Calculated properties

Formula, Space group, Case, Theory, Result
lead germanide PbGe5, Imm2, -, rSCAN, density of states within about 0.2 eV of the Fermi level 0.058 states/eV per atom
Sc-Ta-Ir compound ScTaIr2, Pm, -, SG4, density of states within about 0.2 eV of the Fermi level 0.639 states/eV per atom; mean Fermi velocity 4.481 10⁵ m/s
Ag1 Bi1 In2 Ni1 Sb1, C2, at p = 2 GPa, DFT-HSE06, density of states within about 0.2 eV of the Fermi level 0.395 states/eV per atom
Ag-Al compound Ag4Al3, Immm, (001) in-plane biaxial strain of -2%, DFT (LDA), density of states within about 0.2 eV of the Fermi level 0.251 states/eV per atom
Ti-Ir-Rh-Pb compound TiIrRhPb, I-4m2, -, vdW-DF3-opt2, density of states within about 0.2 eV of the Fermi level 0.509 states/eV per atom; mean Fermi velocity 2.470 10⁵ m/s
Ba-Pd-Zn-Sn compound BaPdZn2Sn, Imm2, at p = 2 GPa, HSE12s, density of states within about 0.2 eV of the Fermi level 0.285 states/eV per atom
Sc-Pt-Pd compound Sc2PtPd, Fm-3m, -, DFT-HSE06, density of states within about 0.2 eV of the Fermi level 0.452 states/eV per atom; mean Fermi velocity 7.736 10⁵ m/s
TiIr, Cmmm, +1.5% biaxial strain in the (001) plane, DFT-PBEsol, "density of states within about 0.2 eV of the Fermi level 0.788 states/eV per atom; mean Fermi velocity 3.612 10⁵ m/s; energy relative to the unstrained cell 9.127 meV/atom; mean in-plane stress, positive in tension 6.597 GPa"
barium ruthenium arsenide BaRuAs2, R-3m, -, DFT-PBEsol, density of states within about 0.2 eV of the Fermi level 0.526 states/eV per atom; shear modulus (Hill average) 36.22 GPa; Young's modulus (Hill average) 94.98 GPa; elastic constant C11 161.1 GPa; elastic constant C12 78.23 GPa; elastic constant C13 49.67 GPa
Ge2 Sn1 Te2 Ti1, P4mm, +1.2% uniaxial strain parallel to [001], WC, density of states within about 0.2 eV of the Fermi level 0.437 states/eV per atom
titanium platinum arsenide Ti6PtAs2, P-62m, -, DFT-HSE06, density of states within about 0.2 eV of the Fermi level 0.533 states/eV per atom
TiNiAgAl, F-43m, at 8 GPa, DFT-PBEsol, density of states within about 0.2 eV of the Fermi level 0.530 states/eV per atom; mean Fermi velocity 3.338 10⁵ m/s
Pt-Cd-Ag compound PtCdAg2, P4mm, -, MS0, density of states within about 0.2 eV of the Fermi level 0.281 states/eV per atom; mean Fermi velocity 10.49 10⁵ m/s
Ir-Pt-Al compound IrPtAl2, Cmmm, -, DFT-PBEsol, "density of states within about 0.2 eV of the Fermi level 0.233 states/eV per atom; mean Fermi velocity 9.157 10⁵ m/s; shear modulus (Hill average) 98.05 GPa; Young's modulus (Hill average) 256.9 GPa; Drude plasma energy (mean over directions) 6.616 eV; resistivity times mean free path, ρλ (mean over directions) 12.04 10⁻¹⁶ Ω m²"
magnesium nickel thorium nitride MgNiTh2N4, Pmm2, -, r²SCAN+SOC, density of states within about 0.2 eV of the Fermi level 0.199 states/eV per atom
InBi, P4/nmm, +0.75% shear strain between [100] and [001], DFT-PBEsol, density of states within about 0.2 eV of the Fermi level 0.270 states/eV per atom; mean Fermi velocity 6.627 10⁵ m/s; energy relative to the unstrained cell 0.162 meV/atom; shear stress 0.234 GPa